Simulation summary

| formula | space group | system | theory | remark | E_f [eV] |
|---|---|---|---|---|---|
| intermetallic RuIrNi2Al4 | No. 166 | v_Ir^0 center, 32-atom cell, from the pure elements | MACE-MPA-0 (machine-learned potential) | - | 1.8 |
| ZnMnAsO | No. 129 | v_As^0 center, 32-atom cell, from the pure elements | PBEsol | doubtful | 1.1 |
| intermetallic Y2Ni3ZnGa4 | No. 115 | Zn_Ni^0 center (4-fold site), 30-atom cell, from the pure elements | r2SCAN | - | -0.1 |
| intermetallic Sc4CoPd2Zn | No. 166 | v_Pd^0 center, 32-atom cell, from the pure elements | r2SCAN | - | 2.2 |
| cesium silver arsenide Cs2AgAs | No. 63 | Cs_Ag^0 center, 32-atom cell, from the pure elements | HSE06 | doubtful: it includes the strain energy of another functional's geometry | 1.8 |
| Al6P5Sb | No. 5 | P_Al^0 center (site 2 of 3), 36-atom cell, from the pure elements | LDA | doubtful: it includes the strain energy of another functional's geometry | 2.6 |
| intermetallic Ca2Ir2Al3 | No. 12 | v_Ca^0 center, 28-atom cell, from the pure elements | optB88-vdW | doubtful: it includes the strain energy of another functional's geometry | 3.1 |
| lithium lutetium palladium germanide LiLuPdGe | No. 216 | v_Ge^0 center, 32-atom cell, from the pure elements | PBEsol | - | 3.7 |
| cubic KBiO3 | No. 201 | v_K^0 center (3-fold site), 60-atom cell, from the pure elements | r2SCAN+D4 | - | 5.0 |
| Si5Ge3Sn2 | No. 44 | Li_i^0 center, 30-atom cell, from the pure elements | LDA | doubtful | -0.1 |
| titanium tungsten molybdenum telluride Ti2WMoTe8 | No. 187 | v_Te^0 center (site 1 of 4), 48-atom cell, from the pure elements | HSE06 | doubtful: it includes the strain energy of another functional's geometry | 1.0 |
| Mg3Zn4S2Se5 | R3m | neutral Zn vacancy (site 1 of 4), 42-atom cell, from the pure elements | SOGGA11 | doubtful: it includes the strain energy of another functional's geometry | 3.6 |
| zirconium aluminum germanide Zr4AlGe7 | No. 5 | Al_Ge^0 center (site 2 of 5), 48-atom cell, from the pure elements | r2SCAN | - | -0.1 |
| vanadium cobalt nickel silicide V2CoNiSi2 | No. 166 | Va_Ni^0 center, 24-atom cell, from the pure elements | r2SCAN | - | 1.6 |
| GaAl3As3Sb | No. 156 | Al_Sb^0 center, 32-atom cell, from the pure elements | HSE06 | doubtful: it includes the strain energy of another functional's geometry | 2.3 |
| intermetallic Ti5In2 | No. 12 | v_Ti^0 center (site 2 of 3), 28-atom cell, Ti-rich | r2SCAN | - | 2.1 |
| scheelite-type YVO4 | I41/a | neutral V-on-Y antisite, 24-atom cell, from the pure elements | r2SCAN | - | 5.6 |
| Ba2Pd6SnP | R-3m | neutral Ba vacancy, 30-atom cell, from the pure elements | PET-OMAD-S (machine-learned potential) | - | 3.6 |
| Pd3Se2 | R32 | neutral Se interstitial, 45-atom cell, Pd-rich | PET-OMAD-S (machine-learned potential) | - | 1.9 |
| Na2AgSbCl6 | R3 | neutral O interstitial, 40-atom cell, from the pure elements | mBEEF | doubtful: it includes the strain energy of another functional's geometry | 0.7 |
| Rb2CaCl2I2 | I4/mmm | neutral Rb-on-Ca antisite, 35-atom cell, from the pure elements | PET-OMat-S (machine-learned potential) | - | 2.8 |
| CaLaPt2Ni6B2 | P6/mmm | neutral Ni-on-B antisite, 36-atom cell, from the pure elements | r2SCAN | - | 3.1 |
| Y2Co4Si3P | No. 99 | v_Si^0 center (site 3 of 3), 40-atom cell, from the pure elements | MACE-MPA-0 (machine-learned potential) | - | 3.1 |
| ZrPdSi | Pnma | neutral Zr vacancy, 24-atom cell, from the pure elements | HSE06 | doubtful: it includes the strain energy of another functional's geometry | 4.8 |